DFT results

HSE12 gives Cu4P in I4/m a theoretical E_gap of 0.0 eV.
DFT (LDA) gives GaBiSe in P21/m (on the lattice of AlBiSe) a theoretical E_gap of 0.3 eV.